First-principles data

r2SCAN predicts that monoclinic CuAl(SO4)2 [#12] has a mean Bader atomic volume of copper of 17.8 Å³, a mean Bader atomic volume of aluminum of 3.2 Å³, a mean Bader atomic volume of sulfur of 3.4 Å³ and a mean Bader atomic volume of oxygen of 14.6 Å³.
r2SCAN predicts that tetragonal FeCoNi6 [#123] has a shear modulus μ of 101 GPa, a Young's modulus of 263 GPa, a Poisson coefficient of 0.29, a ρ_calc of 9.00 g/cm3, a modulus of hydrostatic compression of 213 GPa and a universal elastic anisotropy (AU) of 0.69.
r2SCAN+rVV10 shifted to the HSE06 gap gives orthorhombic In2Te2S [#44] a calculated onset energy in excess of the band gap Eg of 0.06 eV, an optical absorption edge at 10 μm⁻¹ (direct transitions only) of 2.50 eV, a direct absorption coefficient at 589 nm of 2.7 per μm and an ideal solar cell efficiency for a 0.5 μm thick absorber with direct absorption only of 23.9 %.
r2SCAN+rVV10 gives C24H28I2N4Pd [P-1] a nearest-neighbour bond length d(H–C) of 1.08 Å, a first-neighbor distance r(C–C) of 1.35 Å, a nearest-neighbour bond length d(N–C) of 1.35 Å, a nearest-neighbour bond length d(Pd–C) of 2.01 Å and a nearest-neighbour bond length d(Pd–I) of 2.64 Å.